Within r²SCAN, the (010) surface of Mg4La2PtCu [Amm2] (4.3 Å film) is found to have an average nearest-neighbor distance of 2.643 Å, a separation of the film's two opposite outermost atomic planes of 2.671 Å and a minimum interatomic distance of 2.612 Å.

a Ti2Ta5(1 0 0) slab [I4/mmm] (t_film = 6.5 Å) was studied in r²SCAN, where its average nearest-neighbor distance equals 2.771 Å and its minimum interatomic distance equals 2.735 Å.

The (101) surface of Ta5W4Zn [P4/mmm] (6.3 Å film) was studied in r²SCAN, where its average nearest-neighbor distance equals 2.650 Å, its separation of the film's two opposite outermost atomic planes equals 5.368 Å and its minimum interatomic distance equals 2.553 Å.

Within GGA-PBEsol, a MgTb(1 1 0) slab [Pm-3m] (t_film = 8.0 Å) is found to have an average nearest-neighbor distance of 3.227 Å, a separation of the film's two opposite outermost atomic planes of 5.319 Å and a minimum interatomic distance of 3.197 Å.